{"formula": "amorphous InGaZnO4 of low density (5.53 g/cm³)", "case": "O atom (neighbours Ga at 1.86 Å (which has 4 O), Zn at 1.98 Å (2 O), Zn at 2.01 Å (5 O), In at 2.30 Å (5 O); 3.09 Å from the defect) at an O vacancy (charge +1; the missing O was bonded to 2 In, 1 Ga and 1 Zn; nearest metals Zn at 1.7 Å, Ga at 1.9 Å, In at 2.3 Å, In at 2.7 Å and Zn at 3.8 Å)", "xc": "LAK on r²SCAN geometries", "remark": "not checked against measurements; a learned potential made the glass; this form is never the stable one in HSE06", "isotropic ¹⁷O hyperfine coupling [MHz]": -39.6, "principal ¹⁷O hyperfine value (smallest in size) [MHz]": -28.6, "principal ¹⁷O hyperfine value (middle in size) [MHz]": -28.7, "principal ¹⁷O hyperfine value (largest in size) [MHz]": -61.6}